Simulation summary

Crystal	Space group	Case	Functional	Remark	Result
Ir3Zn2	R-3m, #166	(10-11) facet, d_slab = 9.4 Å	SOGGA	doubtful: it includes the strain energy of another functional's geometry	γ_surf 2.69 J m-2
Ba4Ag2O	P21/m, #11	-	DFT-PBEsol	-	volume 37.0 Å³/atom
Y2ScZn	P4mm	(110) surface, 9.7 Å film	HISS	-	D(E) averaged from about 0.2 eV below to about 0.2 eV above E_F 0.877 states/eV per atom
Sn2Ge2STe3	R3m, #160	Sn-site Sb (3-fold site), sublattice concentration 1/8	DFT-HSE06	doubtful: it includes the strain energy of another functional's geometry	substitution energy 1.34 eV